Calculated properties

F-covered Mo(100) at a coverage of 15.2 F atoms/nm², starting from the clean surface, periodic surface cell, 0.79 nm² in area by rev-vdW-DF2//r²SCAN+rVV10 (remark: r2SCAN+rVV10 missed its lab check on level shifts; r2SCAN+rVV10's magnetism here may be an artefact) -> work function 6.88 eV, change in surface work function compared with the surface before modification 2.52 eV
atomic C adlayer on Co(0001), slab area 0.85 × 10⁻¹⁴ cm² per cell by rev-vdW-DF2 (remark: lies above a mixture of thinner and denser layers in rev-vdW-DF2) -> surface work function at 4.7 adsorbates/nm² 5.73 eV, layer-averaged Bader charge of the adsorbates at a surface density of 4.7 nm⁻² -0.61 e
acac overlayer on the (0001) face of ruthenium, 1.59 nm² cell, acac: acetylacetonate by rev-vdW-DF2 -> surface work function at 4.4 adsorbates/nm² 3.12 eV, layer-averaged Bader charge of the adsorbates at a surface density of 4.4 nm⁻² -0.67 e
TaP in I4_1md, No. 109, freestanding 1.14-nm-thick (001)-oriented thin film, 8-atomic-layer slab, asymmetrically terminated, topmost layer Ta by RPBE on rescaled r²SCAN geometries (remark: this method missed its lab check on elements' work functions) -> average work function of the top and bottom surfaces 4.58 eV
SiH-covered Si-terminated Mo3Si(110), slab area 1.35 × 10⁻¹⁴ cm² per cell by rev-vdW-DF2 -> surface work function at 14.0 adsorbates/nm² 4.46 eV, layer-averaged Bader charge of the adsorbates at a surface density of 14.0 nm⁻² -0.03 e
atomic fluorine overlayer on the Mo/Si-terminated tetragonal MoSi2(110) surface, slab area 1.25 × 10⁻¹⁴ cm² per cell by rev-vdW-DF2 -> surface work function at 0.8 adsorbates/nm² 4.69 eV, layer-averaged Bader charge of the adsorbates at a surface density of 0.8 nm⁻² -0.88 e, surface work function at 2.4 adsorbates/nm² 5.17 eV, layer-averaged Bader charge of the adsorbates at a surface density of 2.4 nm⁻² -0.87 e, surface work function at 5.6 adsorbates/nm² 5.55 eV, layer-averaged Bader charge of the adsorbates at a surface density of 5.6 nm⁻² -0.85 e
C6H6* on W(110), slab area 1.78 × 10⁻¹⁴ cm² per cell by rev-vdW-DF2 -> surface work function at 0.6 adsorbates/nm² 4.53 eV, layer-averaged Bader charge of the adsorbates at a surface density of 0.6 nm⁻² -0.94 e, surface work function at 1.1 adsorbates/nm² 4.14 eV, layer-averaged Bader charge of the adsorbates at a surface density of 1.1 nm⁻² -1.02 e, surface work function at 1.7 adsorbates/nm² 3.78 eV, layer-averaged Bader charge of the adsorbates at a surface density of 1.7 nm⁻² -1.07 e
TaSi2 in P6_222, No. 180, freestanding 0.44-nm-thick (0001)-oriented thin film, 2-layer slab by r2SCAN (remark: this method missed its lab check on elements' work functions) -> work function 4.41 eV
Nb in Im-3m, free-standing 1.41 nm thick (110) film, 6 atomic layers by r2SCAN (remark: this method missed its lab check on elements' work functions) -> work function 4.57 eV
pseudomorphic Fe/fcc-Co(111), film thickness 1 ML by r²SCAN+rVV10 -> work function 5.11 eV, minimum first-layer–substrate Co distance 2.42 Å, mean Bader charge per first-layer atom 0.06 e, abs(ms) per atom in the topmost layer, Hirshfeld partitioning 2.80 μB, top-layer εd relative to EF -1.19 eV
initially bare Ni(111), after adsorbing 14.4 S per nm², 0.62 nm² cell by RPBE//r²SCAN+rVV10 (remark: a rebuilt layer, which a real surface needn't reach; its electronic state is in doubt; r2SCAN+rVV10 missed its lab check on level shifts) -> work function 5.09 eV, change in surface work function compared with the surface before modification 0.17 eV
pseudomorphic molybdenum on tungsten (110), film thickness 1 ML by r²SCAN+rVV10 -> work function 4.66 eV, minimum first-layer–substrate W distance 2.65 Å, mean Bader charge per first-layer atom -0.03 e, abs(ms) per atom in the topmost layer, Hirshfeld partitioning 0.00 μB, top-layer εd relative to EF -0.18 eV